{"compound": "LaSi (lanthanum monosilicide)", "space_group": "Cmcm", "method": "DFT (r2SCAN)", "pressure coefficient of the highest-frequency mode [cm-1/GPa]": 7.3, "mode Grüneisen parameter γ of the highest optical phonon": 1.52, "lowest mode Grüneisen parameter γi, excluding modes below 50 cm-1": 0.7, "bulk modulus (K) [GPa]": 65}
{"compound": "strontium manganese molybdenum oxide Sr2MnMoO6", "space_group": "I4/m", "method": "r2SCAN+U", "square root of the per-axis mean-square displacement (MSD) of Sr at 298 K [angstrom]": 0.086, "square root of the per-axis mean-square displacement (MSD) of Mn at 298 K [angstrom]": 0.061, "square root of the per-axis mean-square displacement (MSD) of Mo at 298 K [angstrom]": 0.058, "square root of the per-axis mean-square displacement (MSD) of O at 298 K [angstrom]": 0.095}
{"compound": "MnPd6Sn", "space_group": "P4/mmm", "method": "r2SCAN + SOC", "MAE per unit volume [MJ/m³]": -0.12, "magnetocrystalline anisotropy energy [meV per magnetic atom]": -0.091}
{"compound": "SnGeTe2", "space_group": "Pnma", "system": "CB electrons", "method": "HSE06 + SOC", "thermoelectric power at room temperature and a carrier density of 1e+18 cm⁻³ [μV K⁻¹]": -456, "thermoelectric power at room temperature and a carrier density of 1e+19 cm⁻³ [μV K⁻¹]": -261, "thermoelectric power at room temperature and a carrier density of 1e+20 cm⁻³ [μV K⁻¹]": -97, "thermoelectric power at room temperature and a carrier density of 1e+21 cm⁻³ [μV K⁻¹]": -36}
{"compound": "barium neodymium gallium oxide BaNdGaO4", "space_group": "P212121", "system": "Ga-on-Nd antisite defect (Ga_Nd)", "method": "r2SCAN with HSE06 band edges", "remark": "4f levels left out", "(0/−) CTL above the VBM [eV]": 3.66, "(0/−) CTL below the CBM [eV]": 1.81, "(−/2−) CTL above the VBM [eV]": 3.66, "(−/2−) CTL below the CBM [eV]": 1.81}
{"compound": "manganese iridium oxide MnIrO4", "space_group": "I41md", "method": "r2SCAN+U", "(Vxx − Vyy)/Vzz at the Mn site": 0.83, "principal EFG component Vzz at the Ir site [×10²¹ V/m²]": -13.6, "(Vxx − Vyy)/Vzz at the Ir site": 0.49}
{"compound": "lanthanum iridium oxide La6IrO12", "space_group": "R-3", "method": "DFT (r2SCAN)", "magnitude of CQ(Ir) [MHz]": 142, "frequency of the uppermost Ir NQR line [MHz]": 71.0}
{"compound": "niobium vanadium phosphide NbVP", "space_group": "Pnma", "system": "neutral vacancy on the Nb sublattice (v_Nb), niobium chemical potential at its upper limit", "method": "DFT (r2SCAN)", "remark": "ends as V on Nb's site beside a vacancy of V", "ΔM_tot [Bohr magnetons]": 0.0}